First-principles data

With HSE06 hybrid DFT, we obtain for Mn at the Ti position in Ti2Sr2As2OF2 (#139) (12.5% Mn doping) a net spin magnetization integrated over the cell of 2.614 μ_B and a maximum local spin moment of 4.179 μ_B.
With r2SCAN+rVV10, we obtain for AlMo6Ti2 (#12) a DOS within ~0.2 eV of E_F of 0.748 states/eV per atom.